amorphous gallium-zinc oxide (1:2 Ga:Zn), Zn atom (bonded to 4 O at 1.93 to 2.09 Å), defect-free, quenched sample 5 / DFT-r2SCAN (remark: such values missed their lab check; a learned potential made the glass) / C_Q(⁶⁷Zn): -23.3 MHz / η (EFG): 0.47
amorphous gallium-zinc oxide (1:5 Ga:Zn), Zn atom (neighbours O at 1.90, 1.92 and 1.92 Å; nearest metal Zn at 3.12 Å; 2.57 Å from the defect) at an O vacancy (charge +2; the missing O was bonded to 1 Ga and 3 Zn; nearest metals Zn at 2.0 Å, Zn at 2.4 Å, Zn at 2.6 Å, Ga at 2.6 Å and Zn at 3.0 Å) / HSE06 on r2SCAN geometries (remark: such values missed their lab check; a learned potential made the glass) / C_Q(⁶⁷Zn): 49.6 MHz / η (EFG): 0.08